H<sub>i</sub>-C<sub>O</sub> in ordered Hf<sub>0.5</sub>Zr<sub>0.5</sub>O<sub>2</sub> in Pc, #7 (polar orthorhombic phase, Hf and Zr in alternate (001) planes, charge 0, spin 1/2, on the O site with 2 Hf and 1 Zr at a mean 2.11 Å, about C1 symmetry, nucleus: H with 1 C at 1.10 Å, 1 Zr at 2.43 Å and 2 Hf at 2.48 to 2.54 Å, part of the defect, 1.1 Å from the atom with the most spin) was studied in DD-PBE0 on HSE06 geometries (remark: this charge is never the stable one), where its A<sub>iso</sub>(¹H) equals -19.0 MHz, its T(¹H) (A∥ = A<sub>iso</sub> + 2T) equals -15.6 MHz and its spin density integrated over the atom's Voronoi cell equals 0.058 electrons.

H<sub>i</sub>-Si<sub>Hf</sub> in monoclinic HfO<sub>2</sub> in P2<sub>1</sub>/c, #14 (charge 0, spin 1/2, about C1 symmetry, nucleus: H with 1 O at 1.00 Å, part of the defect, 1.9 Å from the atom with the most spin) was studied in r2SCAN on HSE06 geometries (remark: this charge is never the stable one), where its A<sub>iso</sub>(¹H) equals 9.94 MHz, its T(¹H) (A∥ = A<sub>iso</sub> + 2T) equals 38.4 MHz and its spin density integrated over the atom's Voronoi cell equals 0.229 electrons.

H<sub>i</sub>-H<sub>i</sub> in rutile O<sub>2</sub>Ti (charge 0, spin 1, about C1 symmetry, nucleus: H with 1 O at 0.98 Å, part of the defect, 3.69 Å from the atom with the most spin) was studied in DD-PBE0 on HSE06 geometries, where its A<sub>iso</sub>(¹H) equals -0.01 MHz, its T(¹H) (A∥ = A<sub>iso</sub> + 2T) equals 0.52 MHz and its spin density integrated over the atom's Voronoi cell equals 0.000 electrons.

H<sub>i</sub>-Ag<sub>Si</sub> in diamond cubic Si (charge -1, spin 1/2, about Cs symmetry, nucleus: H with 1 Si at 1.55 Å and 1 Ag at 1.76 Å, part of the defect, 2.92 Å from the atom with the most spin) was studied in r2SCAN on HSE06 geometries (remark: not fully relaxed), where its A<sub>iso</sub>(¹H) equals 0.33 MHz, its T(¹H) (A∥ = A<sub>iso</sub> + 2T) equals -1.37 MHz and its spin density integrated over the atom's Voronoi cell equals 0.021 electrons.

Within HSE06, H<sub>i</sub>-Mg<sub>Al</sub> in α-Al<sub>2</sub>O<sub>3</sub> in R-3c, #167 (charge -1, spin 1/2, about C3 symmetry, nucleus: H with 1 Mg at 1.90 Å, 1 Al at 1.91 Å and 6 O at 2.03 to 2.10 Å, part of the defect and with the most spin) (remark: this charge is never the stable one) is found to have an A<sub>iso</sub>(¹H) of 1431 MHz, a T(¹H) (A∥ = A<sub>iso</sub> + 2T) of 7.80 MHz, a spin density integrated over the atom's Voronoi cell of 0.675 electrons, a N<sub>s</sub>↑ − N<sub>s</sub>↓ in the atom's PAW sphere of 0.372 electrons and an integrated p spin density inside the atomic PAW sphere of 0.001 electrons.

Within r2SCAN on HSE06 geometries, N<sub>i</sub>-H<sub>i</sub> in 4H-CSi (4H polytype, charge +1, spin 1/2, about Cs symmetry, nucleus: H with 1 C at 1.09 Å, part of the defect, 1.98 Å from the atom with the most spin) is found to have an A<sub>iso</sub>(¹H) of -14.3 MHz, a T(¹H) (A∥ = A<sub>iso</sub> + 2T) of 5.54 MHz and a spin density integrated over the atom's Voronoi cell of 0.008 electrons.